Computed values

When a shorted capacitor of wurtzite Al0.67Sc0.33N (0001) between Rh-ended RhAl(001) electrodes (8 cation planes thick, ordered alloy with zigzag chains of the rarer cation, CsCl-type RhAl strained to fit the film, abrupt single-domain model, polarized from bottom to top, with one N moved from the film's outermost layer into the electrode at the top interface, one per 83 Å², neutral cell) is calculated with LDA on r2SCAN+rVV10 geometries (remark: not checked against measurements; the electrode is strained by up to 5.3%), the N transfer energy from the film into the electrode is 4.42 eV.